Task: estimate the r2SCAN+rVV10 result for a short-circuited Zr(0001)/wurtzite Al0.75Sc0.25N(0001)/Zr(0001) capacitor (8 cation planes thick, ordered alloy with zigzag chains of the rarer cation, hcp Zr strained to fit the film, single domain, at the interface that the polarization points toward) (remark: not checked against measurements; an interface reacted).
Answer: N_contacts/A for N(film)–Zr(electrode) 2.8 per nm², shortest distance from a film nitrogen atom to an electrode zirconium atom 2.63 Å, mean contact distance between the film's nitrogen and the electrode's zirconium atoms 2.63 Å, N_contacts/A for Al(film)–Zr(electrode) 25.1 per nm², shortest distance from a film aluminum atom to an electrode zirconium atom 2.93 Å and mean contact distance between the film's aluminum and the electrode's zirconium atoms 3.03 Å

Task: estimate the r2SCAN+rVV10 result for a short-circuited Zr(0001)/wurtzite GaN(0001)/Zr(0001) capacitor (8 cation planes thick, hcp Zr strained to fit the film, single domain, at the interface that the polarization points toward) (remark: not checked against measurements; an electrode reconstructed; an interface reacted; the film reconstructed here).
Answer: N_contacts/A for N(film)–Zr(electrode) 68.5 per nm², shortest distance from a film nitrogen atom to an electrode zirconium atom 2.23 Å, mean contact distance between the film's nitrogen and the electrode's zirconium atoms 2.24 Å, N_contacts/A for Ga(film)–Zr(electrode) 34.2 per nm², shortest distance from a film gallium atom to an electrode zirconium atom 2.92 Å and mean contact distance between the film's gallium and the electrode's zirconium atoms 2.94 Å